Simulation summary

HSE run on near-interfacial O_i defect in an a-Al2O3/a-InGaZn4O7 stack, 5.1 Å into the amorphous Al2O3 from interface 1, bonded to 3 Al at charge 0, bonded to 3 Al at charge -2 (remark: one site in one model; the defect moves or rebonds away from this site; not converged with the cell's size; this method missed its lab check; includes rebonding) finished: unrelaxed trap level (-2 → -1, initial-state geometry) above the valence band top of amorphous InGaZn4O7 = 0.54 eV, E_relax after vertical transition (-2 → -1) = 1.41 eV, total mass-weighted displacement, -1/-2 = 4.3 amu^½ Å